1. Cu3NiCo (space group R3m), (11-20) surface plane, 6.2 Å film: HSE06 hybrid DFT total magnetic moment per atom 0.58 μ_B/atom
2. ordered Hf0.5Zr0.5As0.5P0.5 (space group P-6m2), Cl_P, 1 in 8: SG4 (remark: doubtful: it includes the strain energy of another functional's geometry) substitution energy 2.26 eV
3. CaRh2Ge2 (space group P4/nmm), neutral Rh vacancy (4-fold site), 30-atom cell: HSE06 hybrid DFT DOS within ~0.4 eV of EF 0.350 states/eV per atom
4. Ni3PtCo (space group R3m), (11-20) surface plane, 7.7 Å film: PET-OMat-S (machine-learned potential) specific surface energy 2.25 J m-2